Calculated properties

Crystal; Case; Functional; Remark; C 1s core-level binding energy (CLBE, from the surface's pre-adsorption vacuum level, aligned to one measured peak) [eV]
OH-terminated α-cristobalite SiO2(101) bearing 4.9 single Si–OH groups per square nanometer; "C atom (in C3H9ClSbSeSi; bonded to 3 H and Si; one of 3 alike) of the adsorbed product of the step O-SbCl2* + Se(SiMe3)2 → O-SbCl(Se(SiMe3))* + SiMe3Cl (earlier: SbCl3 binds at O-H and loses Cl as HCl), coverage 0.61 per nm²"; r2SCAN ΔSCF on r2SCAN+rVV10 geometries; "its lab check passed, but had no case like this; the product may have lower forms; less sure, as electrons probably drifted into a level that the hole pulls down"; 289.47